Computed values

We ran DFT (PBEsol) on P migration in bulk Cu (remark: the same calculation in r2SCAN missed its lab check) and found that its energy of P in the substitutional position above its ground-state configuration there is 0.00 eV, its substitutional phosphorus–copper vacancy pair energy relative to the most stable phosphorus state there is 1.01 eV and its energy of the P interstitial/interstitialcy relative to the lowest-energy P configuration there is 2.42 eV.